Calculated properties

crystal, symmetry, system, theory, remark, result
orthorhombic PdSi, "Pnma, No. 62", "slip along [010] on the (001) plane, glide-plane interlayer distance 0.88 Å, b the shortest and c the longest cell axis", LDA on r2SCAN geometries, not checked against measurements, unstable stacking fault energy (relaxed only along the normal) 1496 mJ/m²
hexagonal BeO, "P6₃mc, No. 186", "γ-line for a rigid shift of 1/3[11̄00] on the (0001) plane, slip between the narrowly spaced planes (glide set), 3% out-of-plane compression, p–V-type work against that constant normal stress counted", PBEsol on r2SCAN geometries, not checked against measurements, unstable stacking fault energy (relaxed only along the normal) 1916 mJ/m²; fault energy after the whole slip (relaxed only along the normal) 94.1 mJ/m²
cubic GaP, "F4̄3m, No. 216", "γ-line for a rigid shift of 1/2[11̄0] on the (111) plane, shuffle plane, p-type with a carrier density of 10×10²⁰ cm⁻³", HSE06 on r2SCAN geometries, not checked against measurements, unstable stacking fault energy (relaxed only along the normal) 1515 mJ/m²
tetragonal WSi₂, "I4/mmm, No. 139", "γ-line for a rigid shift of 1/2[11̄1] on the (110) plane, cut at d = 2.20 Å, normal strain ε_⊥ = −3% (tension positive), with the work term of the constant normal stress included", PBEsol on r2SCAN geometries, not checked against measurements, unstable stacking fault energy (relaxed only along the normal) 2664 mJ/m²
hexagonal InAs, "P6₃mc, No. 186", "slip along [0001] on the (101̄0) plane, glide plane in the 2.49 Å interlayer gap", LDA on r2SCAN geometries, not checked against measurements; the true top may lie between two points, unstable stacking fault energy (relaxed only along the normal) 1108 mJ/m²
CuAu, P4/mmm, slip by 1/6[11-2] on (111), PBEsol on r2SCAN geometries, not checked against measurements; the energy rises all the way to the end, unstable stacking fault energy (relaxed only along the normal) 222 mJ/m²
hexagonal CdSe, "P6₃mc, No. 186", "slip along [0001] on the (101̄0) plane, glide plane in the 2.51 Å interlayer gap", PBEsol on r2SCAN geometries, "not checked against measurements; a relaxation didn't converge; the crystal came apart on this path, so it's no barrier to slip", unstable stacking fault energy (relaxed only along the normal) 977 mJ/m²
hexagonal Os, "P6₃/mmc, No. 194", γ-line for a rigid shift of 1/3[21̄1̄0] on the (0001) plane, PBEsol on r2SCAN geometries, not checked against measurements, unstable stacking fault energy (also relaxed sideways) 1349 mJ/m²
ScN, Fm-3m, "slip by 1/2[110] on (001), between atomic planes 2.25 Å apart", LDA on r2SCAN geometries, not checked against measurements, unstable stacking fault energy (relaxed only along the normal) 2691 mJ/m²
cubic Si, "Fd3̄m, No. 227", "γ-line for a rigid shift of 1/6[112̄] on the (111) plane, glide set, ε_zz = +3% with z normal to the slip plane, energies as enthalpies at the resulting constant σ_zz", PBEsol on r2SCAN geometries, not checked against measurements, unstable stacking fault energy (relaxed only along the normal) 1594 mJ/m²; fault energy after the whole slip (relaxed only along the normal) 18.3 mJ/m²
cubic CoSi₂, "Fm3̄m, No. 225", "γ-line for a rigid shift of 1/2[11̄0] on the (111) plane, interplanar spacing at the slip plane 1.49 Å, 2% biaxial compressive strain in the slip plane", LDA on r2SCAN geometries, not checked against measurements, unstable stacking fault energy (relaxed only along the normal) 2309 mJ/m²
InP, F-43m, "slip by 1/6[11-2] on (111), in the glide set, under 2% tensile biaxial strain in the plane", HSE06 on r2SCAN geometries, not checked against measurements, unstable stacking fault energy (relaxed only along the normal) 1022 mJ/m²; fault energy after the whole slip (relaxed only along the normal) 21.9 mJ/m²
hexagonal Ru, "P6₃/mmc, No. 194", "γ-line for a rigid shift of 1/3[1̄21̄0] on the (101̄0) plane, ε_zz = −3% (z ∥ plane normal), enthalpy at the corresponding fixed σ_zz", PBEsol on r2SCAN geometries, not checked against measurements, unstable stacking fault energy (relaxed only along the normal) 1663 mJ/m²
hexagonal Be, "P6₃/mmc, No. 194", γ-line for a rigid shift of 1/3[1̄21̄0] on the (101̄1) plane, LDA on r2SCAN geometries, not checked against measurements, unstable stacking fault energy (also relaxed sideways) 1739 mJ/m²
Cu3Pd, Pm-3m, "slip by 1/2[110] on (001), between atomic planes 1.84 Å apart", DFT (r2SCAN), not checked against measurements, unstable stacking fault energy (relaxed only along the normal) 815 mJ/m²; fraction of the slip at the energy's maximum (relaxed only along the normal) 0.5; greatest restoring stress (relaxed only along the normal) 10.57 GPa; fault energy after the whole slip (relaxed only along the normal) -43.6 mJ/m²
cubic SiC, "F4̄3m, No. 216", "γ-line for a rigid shift of 1/2[11̄0] on the (111) plane, shuffle set, ε_xx = ε_yy = +2% with x and y in the slip plane", LDA on r2SCAN geometries, not checked against measurements, unstable stacking fault energy (relaxed only along the normal) 3898 mJ/m²
AlN, P63mc, "slip by 1/3[1-100] on (0001), in the glide set, with 2×10²⁰ free electrons per cm³", PBEsol on r2SCAN geometries, not checked against measurements, unstable stacking fault energy (relaxed only along the normal) 2325 mJ/m²; fault energy after the whole slip (relaxed only along the normal) 157 mJ/m²
cubic Ge, "Fd3̄m, No. 227", "γ-line for a rigid shift of 1/2[11̄0] on the (111) plane, glide set", LDA on r2SCAN geometries, not checked against measurements, unstable stacking fault energy (also relaxed sideways) 1543 mJ/m²
tetragonal In, "I4/mmm, No. 139", γ-line for a rigid shift of 1/2[111̄] on the (011) plane, RPBE on r2SCAN geometries, not checked against measurements, unstable stacking fault energy (relaxed only along the normal) 65.4 mJ/m²
AlP, F-43m, "slip by 1/6[11-2] on (111), in the glide set, beside an intrinsic fault, as in twinning", PBEsol on r2SCAN geometries, not checked against measurements, "unstable stacking fault energy (relaxed only along the normal, relative to the perfect crystal) 1429 mJ/m²; fault energy after the whole slip (relaxed only along the normal, relative to the perfect crystal) 6.6 mJ/m²"
cubic ZnTe, "F4̄3m, No. 216", "γ-line for a rigid shift of 1/6[112̄] on the (111) plane, slip between the narrowly spaced planes (glide set), 3% out-of-plane compression, p–V-type work against that constant normal stress counted", PBEsol on r2SCAN geometries, not checked against measurements, unstable stacking fault energy (relaxed only along the normal) 762 mJ/m²; fault energy after the whole slip (relaxed only along the normal) 33.7 mJ/m²
ZnO, P63mc, "slip by 1/3[-12-10] on (10-10), between atomic planes 1.85 Å apart, under 2% tensile biaxial strain in the plane", PBEsol on r2SCAN geometries, not checked against measurements, unstable stacking fault energy (relaxed only along the normal) 1221 mJ/m²
cubic V, "Im3̄m, No. 229", "γ-line for a rigid shift of 1/2[11̄1] on the (110) plane, ε_zz = −3% (z ∥ plane normal), enthalpy at the corresponding fixed σ_zz", LDA on r2SCAN geometries, not checked against measurements, unstable stacking fault energy (relaxed only along the normal) 850 mJ/m²
cubic CdTe, "F4̄3m, No. 216", "γ-line for a rigid shift of 1/6[112̄] on the (111) plane, glide set, hole-doped to 2×10²⁰ h⁺/cm³", PBEsol on r2SCAN geometries, not checked against measurements, unstable stacking fault energy (relaxed only along the normal) 509 mJ/m²; fault energy after the whole slip (relaxed only along the normal) 11.5 mJ/m²